First-principles data

| Formula | Symmetry | Case | Method | Remark | Result |
|---|---|---|---|---|---|
| bare Ru(0001) | - | reaction AlMe2(OiPr) → AlMe(OiPr)* + Me* (AlMe2(OiPr) = isopropoxodimethylaluminium) at a full inhibitor layer of bis(dimethylamino)dimethylsilane (bound by SiMe2(NMe2)2 → SiC6H17N2* + ½ H2; 1.9 per nm²), less one molecule per cell,, 1.57 nm² cell | rev-vdW-DF2//r²SCAN+rVV10 | not checked against measurements; from a constrained structure, not a true saddle | energy of the transition state with respect to the separated reactants -1.92 eV; E_a from the adsorbed state 0.02 eV |
| Rh(cyclo[CCHCHCHCH]) adsorbed on Si-terminated MnP-type RhSi(011) (axes b < a < c) | - | - | rev-vdW-DF2 | - | shortest interfacial Rh–Si bond, adsorbate Rh to surface Si 2.32 angstrom; shortest bond between an Rh atom of the adsorbate and an Rh atom of the surface 2.80 angstrom; shortest interfacial C–Si bond, adsorbate C to surface Si 1.93 angstrom; length of the longest Rh-C bond within the adsorbed species 2.36 angstrom; longest C-C bond length in the adsorbate 1.46 angstrom |
| t-phase HfO₂ (P42/nmc) with 18.8% Ga (cation-site basis) and 4.69% compensating O vacancies (O-site basis) | - | stress-free, one quasi-random Hf26Ga6O61 cell | r²SCAN | not checked against measurements; the tetragonal cell is distorted, and is tetragonal only on average | minimum pseudocubic lattice parameter 5.040 angstrom; intermediate axis length of the pseudocubic unit cell 5.071 angstrom; longest pseudocubic axis 5.163 angstrom |
| 4H-SiC | - | Mg_Si-v_C complex, 4H polytype, charge +1, spin 1/2, on the hexagonal site of Si and the quasi-cubic site of C, about C1 symmetry, nucleus: C with 4 Si at 1.88 to 1.89 Å, 2.91 Å from the atom with the most spin, the 3rd highest in isotropic coupling's size of 3 such | HSE06 | - | ¹³C Fermi contact term a 11.8 MHz; ¹³C anisotropic hyperfine parameter b (A∥ = a + 2b) 5.97 MHz; atomic spin population (Voronoi partitioning) 0.054 electrons; site-projected net spin of s character (PAW sphere) 0.003 electrons; integrated p spin density inside the atomic PAW sphere 0.032 electrons |
| BH3 adsorbed on amorphous Al2O3 with 7.2 OH per nm² | - | coverage 0.90 per nm², intact | HSE06-D3//r²SCAN+rVV10 | not checked against measurements; one small patch, and a learned potential made the glass; counts from the monomer, though the vapour can be largely dimers; the surface is metastable, as it has a lower form; a bond of the surface opens | E_ads (negative for stable adsorption) -1.75 eV |
| monoclinic HfO₂ | No. 14 | Cr_Hf, charge +1, spin 1/2, about C1 symmetry, nucleus: O with 1 Cr at 1.64 Å and 2 Hf at 2.40 to 2.52 Å, 1.64 Å from the atom with the most spin | HSE06 | - | principal component of A(¹⁷O) with the smallest absolute value -2.48 MHz; ¹⁷O principal hyperfine coupling constant (middle by magnitude) 16.7 MHz; principal component of A(¹⁷O) with the largest absolute value 30.3 MHz; A_iso^core(¹⁷O) -25.5 MHz |
| clean TiN(100) | - | reaction [Cl]* + Ru(EtCp)2 → EtCp* + [Cl]Ru(EtCp) (Ru(EtCp)2 = bis(ethylcyclopentadienyl)ruthenium) at a full inhibitor layer of chlorotrimethylsilane (bound by SiMe3Cl → SiC3H9* + Cl*; 2.2 per nm²), less one molecule per cell,, 1.78 nm² cell, gas at 10 Pa | transition-state theory on r²SCAN+rVV10 | not checked against measurements; no saddle was found; the products lie above the transition state; with estimated vibrations | log10 of the fraction of impinging molecules that react at 250 °C -21.3 |
| zinc-blende BP | No. 216 | Oᵢ, neutral | HSE06 (partly with r²SCAN force constants) + T-matrix and Boltzmann transport | the same calculation in r2SCAN missed its lab check; from a small supercell, whose images affect the defect strongly | n_defect for a 10% reduction in κ_L at 300 K 4.3e+18 cm^-3; n_defect for a 50% reduction in κ_L at 300 K 7.7e+19 cm^-3 |
| a-Si₃N₄ with 4.3 NH₂/nm² and 4.3 NH/nm² | - | tricarbonyl(trimethylenemethane)ruthenium adsorbed on a full inhibitor layer of butylamine (bound by BuNH2 → C4H11N*; 1.7 per nm²), 1.16 nm² cell, gas at 10 Pa | transition-state theory on optB88-vdW//r²SCAN+rVV10 | not checked against measurements; one patch of a glass that a learned potential made; the reference layer relaxed to a lower form; the slab has a lower form; with estimated vibrations | log10 θ_eq of the intact molecule at 250 °C, neglecting reactions -5.0 |
| gas-phase negative ion formation via e⁻ + SiH₄ → SiH₃⁻ + H | - | - | ωB97M-V//ωB97X-D3(BJ) | not checked against measurements | thermodynamic energy threshold E_thr at 0 K 2.47 eV |
| a-SiO₂ with 4.1 surface OH sites per nm² | - | etch step (*O)SiF3 + PF3(g) → *OPF2 + SiF4(g) (PF3 breaking the last Si-O back bond; once the site has reacted with 2 HF), at the Si that starts bonded to F at 1.56, F at 1.57, F at 1.57 and O at 1.60 Å, whose 1.60 Å bond breaks, 1.45 nm² cell | r²SCAN+rVV10 | one patch of a glass that a learned potential made; one site of one small amorphous model; the surface is metastable, as it has a lower form; so low a frequency is only rough | lower limit on the imaginary-mode frequency ν_i at the saddle point 173 cm^-1 |
| WZ Al₀.₆₇Sc₀.₃₃N(0001) between (0001)-oriented ruthenium plates with no voltage across them | - | 6 cation planes thick, ordered alloy with zigzag chains of the rarer cation, hcp Ru strained to fit the film, abrupt single-domain model | PBEsol with a finer k-mesh on r²SCAN+rVV10 geometries | the same calculation in r2SCAN+rVV10 missed its lab check; the film is so thin that its interfaces distort its middle; includes any change in the interface's bonding | electron barrier change ΔΦ_n upon polarization switching (away from the electrode minus toward it) -0.45 eV |